{"compound": "88-degree asymmetric boundary where the (9 2 -1) face of one C11b MoSi2 grain meets the (-4 3 -19) face of another", "method": "RPBE", "remark": "not checked against measurements", "γGB [J/m²]": 2.01}
{"compound": "the Σ9 (114)[1-10] symmetric tilt grain boundary in fcc Ir", "method": "RPBE", "remark": "the same calculation in r2SCAN missed its lab check; a lower structure may exist", "γGB [J/m²]": 1.478}
{"compound": "asymmetric 48.9° grain boundary (1 -4 0)/(-10 -2 7) (Σ51) in fcc Al", "method": "DFT (PBEsol)", "remark": "not checked against measurements", "γGB [J/m²]": 0.57}
{"compound": "(41-52) twin-matrix interface in HCP ruthenium", "method": "r2SCAN meta-GGA", "remark": "this method missed its lab check", "γGB [J/m²]": 2.119, "interfacial excess volume per unit area [Å]": 0.35}
{"compound": "Σ31 (651)[-111] symmetric tilt grain boundary in bcc Mo", "method": "DFT (PBEsol)", "remark": "the same calculation in r2SCAN missed its lab check", "γGB [J/m²]": 1.765}
{"compound": "the Σ3 (55-7)/(-1-13)[1-10] asymmetric tilt grain boundary in rock-salt MgO", "method": "HSE06 hybrid DFT", "remark": "not checked against measurements", "γGB [J/m²]": 2.376}
{"compound": "the Σ29 (423)[11-2] symmetric tilt grain boundary in CsCl-type NiAl", "method": "r2SCAN meta-GGA", "remark": "not checked against measurements", "γGB [J/m²]": 1.244, "interfacial excess volume per unit area [Å]": 0.31}
{"compound": "(111) twin boundary of C54-type TiSi2", "system": "with a the shortest axis and c the longest", "method": "DFT (PBEsol)", "remark": "not checked against measurements", "γGB [J/m²]": 0.912}
{"compound": "Σ29 (423)[11-2] symmetric tilt grain boundary in diamond-cubic Si", "method": "DFT (PBEsol)", "remark": "not checked against measurements", "γGB [J/m²]": 0.687}
{"compound": "Σ13 (320)[001] symmetric tilt grain boundary in bcc W", "method": "r2SCAN meta-GGA", "remark": "this method missed its lab check", "γGB [J/m²]": 2.547, "interfacial excess volume per unit area [Å]": 0.25}
{"compound": "[010]-tilt symmetric (103) grain boundary in WSi2 (C11b structure)", "method": "r2SCAN meta-GGA", "remark": "not checked against measurements", "γGB [J/m²]": 0.89, "interfacial excess volume per unit area [Å]": 0.03}
{"compound": "Σ35 (513)[11-2] symmetric tilt grain boundary in fcc Rh", "method": "r2SCAN meta-GGA", "remark": "this method missed its lab check", "γGB [J/m²]": 1.358, "interfacial excess volume per unit area [Å]": 0.31}
{"compound": "the Σ11 (7 7 10)/(1 1 14)[1-10] asymmetric tilt grain boundary in bcc Ta", "method": "DFT (PBEsol)", "remark": "the same calculation in r2SCAN missed its lab check; a lower structure may exist; may depend on the cell's size", "γGB [J/m²]": 1.403}
{"compound": "asymmetric 44.4° grain boundary (1 -11 5)/(-1 -1 1) (Σ21) in L12 Al3Sc", "method": "RPBE", "remark": "not checked against measurements", "γGB [J/m²]": 0.89}
{"compound": "Σ31 (7-32)[11-2] symmetric tilt grain boundary in bcc Nb", "method": "r2SCAN meta-GGA", "remark": "this method missed its lab check", "γGB [J/m²]": 1.042, "interfacial excess volume per unit area [Å]": 0.17}
{"compound": "the Σ25 (710)[001] symmetric tilt grain boundary in fcc Cu", "method": "DFT (PBEsol)", "remark": "the same calculation in r2SCAN missed its lab check; a lower structure may exist; may depend on the cell's size", "γGB [J/m²]": 0.874}